According to r2SCAN+rVV10, the reaction Ru(tmm)(CO)3 → Ru(tmm)(CO)2* + CO (Ru(tmm)(CO)3 = tricarbonyl(trimethylenemethane)ruthenium) at a full inhibitor layer of butyltrihydroxysilane (bound by Si(nBu)(OH)3 + H* → SiC4H11O2* + H2O; 2.8 per nm²), less one molecule per cell, on amorphous SiO2 with 4.1×10¹⁴ OH/cm² (1.45 nm² of surface per supercell) (remark: one patch of a glass that a learned potential made; the slab has a lower form) has a net Bader charge of the reacting O atom at the TS of -1.50 e, a net Bader charge of the reacting Ru atom at the TS of 0.86 e and a net Bader charge of the reacting C atom at the TS of 1.17 e.